Computed values

PBEsol gives the Fe_Ga defect (site 3 of 3) in Al4Ga3N7 (Cm, no. 8) (1 out of 6) a net μ_spin per cell of 5 μ_B and a largest atomic spin magnetic moment of 3.497 μ_B.
PBEsol gives the F_O defect (site 2 of 4) in monoclinic LaO4P (1 out of 16) a net μ_spin per cell of 1 μ_B and a largest atomic spin magnetic moment of 0.232 μ_B.
r²SCAN+D3(BJ) predicts that Sr substituting for Cs in Cs2Li2HfSe4 (C222) (1 in 8) has a net μ_spin per cell of 1 μ_B and a largest atomic spin magnetic moment of 0.150 μ_B.
r²SCAN+D3(BJ) gives the Ge_Bi defect in Bi2O4Sr (R-3m, no. 166) (1 out of 8) (remark: doubtful: the moment doesn't fit the electron count, so bands are partly filled on this k-mesh) a net μ_spin per cell of 0.556 μ_B and a largest atomic spin magnetic moment of 0.060 μ_B.
PBEsol gives Au substituting for Si in β-Y2Si2O7 (C2/m) (1 in 6) a net μ_spin per cell of 1 μ_B and a largest atomic spin magnetic moment of 0.394 μ_B.
LDA gives the Ni_B defect in wurtzite BP (1 out of 36) (remark: doubtful) a net μ_spin per cell of 0.951 μ_B and a largest atomic spin magnetic moment of 0.358 μ_B.
SOGGA predicts that vanadium incorporated on the Hg sublattice in Cu2HgSnTe4 (I-42m, no. 121) (1 out of 4) (remark: doubtful: the moment doesn't fit the electron count, so bands are partly filled on this k-mesh) has a net μ_spin per cell of 2.505 μ_B and a largest atomic spin magnetic moment of 2.230 μ_B.
LDA predicts that V substituting for Ga in rock-salt GaN (Fm-3m) (1 in 16) has a net μ_spin per cell of 1.927 μ_B and a largest atomic spin magnetic moment of 1.617 μ_B.
r2SCAN predicts that the v_As^{0} defect (site 2 of 2) in Al5As2In2P5 (R3m, no. 160) (periodic cell with 42 atoms) has a net μ_spin per cell of 1 μ_B and a largest atomic spin magnetic moment of 0.086 μ_B.
PBEsol predicts that the v_In^{0} defect (site 5 of 8) in ordered InP0.375As0.625 (R3m, no. 160) (periodic cell with 48 atoms) (remark: doubtful: the moment doesn't fit the electron count, so bands are partly filled on this k-mesh) has a net μ_spin per cell of 0.683 μ_B and a largest atomic spin magnetic moment of 0.115 μ_B.
N12 gives V substituting for Cd in wurtzite CdTe (P63mc) (1 in 18) (remark: doubtful: the moment doesn't fit the electron count, so bands are partly filled on this k-mesh) a net μ_spin per cell of 2.748 μ_B and a largest atomic spin magnetic moment of 2.338 μ_B.
HSE06 gives a neutral Au vacancy (next to 8 Au and 4 V) in VAu6Ag (P4/mmm) (32-atom cell) a net μ_spin per cell of 0.000 μ_B.